crystal, system, functional, shortest Sr–O bond distance between the central atom and a ligand [Å], largest Sr-O separation between central Sr and a ligand O [Å], IAO atomic charge at the Sr centre [e], central-atom Sr charge from Bader charge analysis [e]
gaseous Sr(mmp)2, mmp: 1-methoxy-2-methyl-2-propoxo, PBE0-D3(BJ), 2.252, 2.553, 1.85, 1.65